Simulation summary

Within PBEsol+D3(BJ), MgCdO2 (R3m) (remark: doubtful) is found to have a direction-averaged optical dielectric constant of 4.870 and a mean long-wavelength refractive index of 2.207.